Computed values

According to r²SCAN, ErO₄N (Aem2) has a formation energy of -1.8 eV per atom.
According to r²SCAN, Fe<sub>2</sub>Ni<sub>9</sub>Sb (P-3m1) has a formation energy of -0.1 eV per atom.
According to r²SCAN, Ta3W5 (Im-3m) has a formation energy of -0.1 eV per atom.
According to r2SCAN+U, Cu7V6O19 (P-1) has a formation energy of -1.8 eV per atom.
According to r²SCAN, CaPt (Pm-3m) has a formation energy of -0.9 eV per atom.
According to r2SCAN+rVV10, Y<sub>4</sub>GaTe<sub>3</sub> (P2/c) has a formation energy of -1.4 eV per atom.
According to r2SCAN+rVV10, HgGeSe (Cmme) has a formation energy of -0.1 eV per atom.
According to r²SCAN, Gd2S3-type Sc<sub>2</sub>O<sub>3</sub> (Pnma) has a formation energy of -3.7 eV per atom. In experiments on Sc2O3 (cubic, Ia-3), the formation enthalpy is -1909 kJ/mol.